Simulation summary

* neutral complex [Cu(C4H4O6)(H2O)3] in water, octahedral, doublet, ligand bound by 1 alcohol OH and 2 carboxyl O, protonated at alcohol O and coordinated alcohol O; ligand, in any protonation state: L-tartrate: B3LYP-D4/C-PCM with no outer waters r(Cu–O_carboxyl) 1.976 Å, bond length from Cu to the ligand's alcohol OH 2.377 Å, shortest Cu–O(water) distance 2.042 Å, longest Cu–O(aqua) distance 2.336 Å